Q: What does CCSD(T)//ωB97X-D3(BJ) give for the polar dissociation of an isolated SiHF2 molecule to SiF2⁺ and H⁻ by electron impact (remark: not checked against measurements)?
A: The 0 K thermochemical threshold energy is 11.77 eV.